Ba2Zn11Mn2As2Te6Se6 (space group P2221) by r2SCAN+rVV10 → calculated energy band gap 0.76 eV
tetragonal Cu₃RuO₅ (space group P4/nmm) by DFT (r2SCAN) → calculated energy band gap 0.28 eV